First-principles data

Mg2C (space group Fm-3m), +2% uniaxial strain along [111], other dimensions held
functional: GGA-PBEsol
strain energy per atom: 2.643 meV atom⁻¹
σ_uniaxial (tensile > 0): 3.117 GPa

Ge3Mg4Se5Te2 (space group R3m), biaxial ε∥ = -1%, (0001) plane
functional: GGA-PBEsol
average electron effective mass: 0.23 m₀

Cr5O12Y3 (space group Ia-3d)
functional: GGA-PBEsol
remark: without LO-TO splitting
ω_max(Γ): 669 1/cm

MoS4Ti (space group P-6m2), biaxial ε∥ = -1%, (0001) plane
functional: r²SCAN
average DOS within approximately ±0.2 eV of the Fermi level: 0.240 states/eV per atom